DFT results

compound  system  theory  remark  result
equilibrium C3H3O4⁻(aq) ⇌ C3H2O4²⁻(aq) + H⁺(aq)  ligand, in any protonation state: malonate  ωB97M-V/SMD//B3LYP-D4 with no outer waters and a literature proton hydration energy  this method missed its lab check; the method's mean absolute error on like measurements is 3.0 log units  pKa at 25 °C 10.9; standard Gibbs energy of reaction at 25 °C 62.4 kJ/mol
reaction [TiCl(OH)(H2O)4]²⁺ ⇌ [TiOCl(H2O)4]⁺ + H⁺ in aqueous solution  -  r2SCAN-D4/SMD//B3LYP-D4 with no outer waters and a literature proton hydration energy  the same calculation in ωB97M-V/SMD missed its lab check; the method's mean absolute error on like measurements is 4.0 log units  pKa at 25 °C -9.3
dissociation of [Pb(OH)(H2O)4]⁺ into [Pb(OH)2(H2O)2], H2O and H⁺ in water  -  r2SCAN-D4/SMD//B3LYP-D4 with 12 explicit outer waters  the same calculation in ωB97M-V/SMD missed its lab check; the method's mean absolute error on like measurements is 2.6 log units  pKa at 25 °C 7.2
dissociation of [Cu(C2H3O2)(H2O)5]⁺ into [Cu(C2H3O2)(OH)(H2O)3], H2O and H⁺ in water  ligand, in any protonation state: acetate  LC-ωPBE-D3(BJ)/SMD//B3LYP-D4 with no outer waters and a literature proton hydration energy  the same calculation in ωB97M-V/SMD missed its lab check; the method's mean absolute error on like measurements is 4.1 log units  pKa at 25 °C 7.1
acid dissociation [SbF(OH)2(H2O)] ⇌ [SbF(OH)3]⁻ + H⁺ in water  -  ωB97M-V/C-PCM//B3LYP-D4 with no outer waters and a literature proton hydration energy  the same calculation in ωB97M-V/SMD missed its lab check  pKa at 25 °C 7.1
reaction [ScF(H2O)5]²⁺ ⇌ [ScF(OH)(H2O)4]⁺ + H⁺ in aqueous solution  -  ωB97M-V/SMD//B3LYP-D4 with 12 explicit outer waters plus a DLPNO-CCSD(T) correction found without them  the same calculation in ωB97M-V/SMD missed its lab check; the method's mean absolute error on like measurements is 1.9 log units  pKa at 25 °C 2.5
the aqueous equilibrium [RuF2(H2O)4]⁺ ⇌ [RuF2(OH)(H2O)3] + H⁺  -  ωB97M-V/SMD//B3LYP-D4 with 12 explicit outer waters  this method missed its lab check; the method's mean absolute error on like measurements is 1.6 log units  pKa at 25 °C 4.1; standard Gibbs energy of reaction at 25 °C 23.2 kJ/mol
aqueous equilibrium C2H5O7P2³⁻ ⇌ C2H4O7P2⁴⁻ + H⁺  ligand, in any protonation state: 1-hydroxyethane-1,1-diphosphonate  ωB97M-V/SMD//B3LYP-D4 with 12 explicit outer waters  the method's mean absolute error on like measurements is 1.1 log units  pKa at 25 °C 12.2; standard Gibbs energy of reaction at 25 °C 69.9 kJ/mol
dissociation of [Co(C4H5O6)(H2O)4]⁺ into [Co(C4H4O6)(H2O)3], H2O and H⁺ in water  ligand, in any protonation state: L-tartrate  PBE0-D3(BJ)/SMD//B3LYP-D4 with 12 explicit outer waters  the same calculation in ωB97M-V/SMD missed its lab check; the method's mean absolute error on like measurements is 2.2 log units  pKa at 25 °C 0.5
H⁺ dissociation from aqueous [TaOCl(OH)3(H2O)]⁻ to form [TaOCl(OH)4]²⁻  -  ωB97M-V/SMD//B3LYP-D4 with 12 explicit outer waters  this method missed its lab check; the method's mean absolute error on like measurements is 1.6 log units  pKa at 25 °C 5.6; standard Gibbs energy of reaction at 25 °C 32.0 kJ/mol
the aqueous equilibrium [Si(OH)3(H2O)2]⁺ ⇌ [Si(OH)4] + H2O + H⁺  -  ωB97M-V/SMD//B3LYP-D4 with 12 explicit outer waters plus a DLPNO-CCSD(T) correction found without them  the same calculation in ωB97M-V/SMD missed its lab check; the method's mean absolute error on like measurements is 1.9 log units  pKa at 25 °C -6.9
H⁺ release from C2H8O7P2 forming C2H7O7P2⁻ in aqueous medium  ligand, in any protonation state: 1-hydroxyethane-1,1-diphosphonate  ωB97M-V/SMD//B3LYP-D4 with 12 explicit outer waters  the method's mean absolute error on like measurements is 1.1 log units  pKa at 25 °C 2.5; standard Gibbs energy of reaction at 25 °C 14.0 kJ/mol
H⁺ dissociation from aqueous [Ge(C3H2O4)(OH)3(H2O)]⁻ to form [Ge(C3H2O4)(OH)4]²⁻  ligand, in any protonation state: malonate  PBE0-D3(BJ)/SMD//B3LYP-D4 with no outer waters and a literature proton hydration energy  the same calculation in ωB97M-V/SMD missed its lab check; the method's mean absolute error on like measurements is 4.1 log units  pKa at 25 °C 6.2
acid dissociation [As(OH)3] ⇌ [AsO(OH)2]⁻ + H⁺ in water  -  ωB97M-V/SMD//B3LYP-D4 with 12 explicit outer waters plus a DLPNO-CCSD(T) correction found without them  the same calculation in ωB97M-V/SMD missed its lab check; the method's mean absolute error on like measurements is 1.9 log units; a structure keeps a stray imaginary mode  pKa at 25 °C 9.1
H⁺ dissociation from aqueous [VO2Cl(OH)]⁻ to form [VO3Cl]²⁻  -  LC-ωPBE-D3(BJ)/SMD//B3LYP-D4 with no outer waters and a literature proton hydration energy  the same calculation in ωB97M-V/SMD missed its lab check; the method's mean absolute error on like measurements is 4.1 log units  pKa at 25 °C 13.9
acid dissociation [Ir(OH)3(H2O)3] ⇌ [Ir(OH)4(H2O)2]⁻ + H⁺ in water  -  DLPNO-CCSD(T)/CBS//B3LYP-D4 plus ωB97M-V/SMD solvation with no outer waters and a literature proton hydration energy  the same calculation in ωB97M-V/SMD missed its lab check; the method's mean absolute error on like measurements is 4.4 log units  pKa at 25 °C 12.4